HISS predicts that near-interface Al_Ga with added F in a-SiO2/a-InGaZnO4 (model 2) (6.4 Å from interface 1 on the amorphous InGaZnO4 side) (remark: one site in one model; a metastable level in HSE06; the passivant doesn't stay bonded at the defect; includes a wider rearrangement of the stack; its depth differs with its charge; the same calculation in HSE06 missed its lab check) has a (+1/0) charge transition level above the a-InGaZnO4 VBM of 2.48 eV. r2SCAN gives an O vacancy with added 2 H near the interface of amorphous Al2O3 on amorphous InGaZnO4 (2.4 Å into the amorphous InGaZnO4 from interface 1) (remark: one site in one model; the glass itself may hold the carrier; the passivant doesn't stay bonded at the defect; a nearby site is lower; a lower state of another sort isn't counted; includes a wider rearrangement of the stack; the same calculation in HSE06 missed its lab check) a (+4/+2) charge transition level above the a-InGaZnO4 VBM of 1.26 eV. r2SCAN gives near-interface oxygen vacancy in a-HfO2/a-InGaZnO4 (1.0 Å from interface 1 on the amorphous InGaZnO4 side) (remark: one site in one model; one charge is only metastable; includes a wider rearrangement of the stack; a lower structure may be missing; the same calculation in HSE06 missed its lab check) a (+2/+1) charge transition level above the a-InGaZnO4 VBM of 3.45 eV and a (+2/0) charge transition level above the a-InGaZnO4 VBM of 2.56 eV.